Formula  Space group  Theory  Remark  Lowest Γ-point phonon frequency excluding acoustic modes (imaginary reported as negative) [1/cm]
SnIn₂S  I4̄2d  PET-OMat-S (machine-learned potential)  -  33.31
AlNb₂Ta  P4/mmm  PBEsol  -  144.1
NaRb₂As  P6₃/mmc  PBEsol  -  44.22
Sr2SnSb2  P4/mbm  PBEsol  -  30.45
CuPt₃Co₂  P4/mmm  PBEsol  -  68.91
FeYGe  I4/mmm  SevenNet-l3i5 (machine-learned potential)  -  108.9
Al5PSb4  I-4  SevenNet-0 (machine-learned potential)  -  75.22
Cu₄Ti₃Si₂  P6̄2m  PET-MAD-S 1.6 (machine-learned potential)  -  120.0
Ni₂ZrSi₂  P4/nmm  PET-OMat-S (machine-learned potential)  -  110.4
InZnCsP₂  C2/m  PET-OMat-S (machine-learned potential)  -  38.00
Sr₄Sb₂O  I4mm  MACE-MPA-0 (machine-learned potential)  doubtful  63.97
RuAsSe  P2₁  PBEsol  -  114.9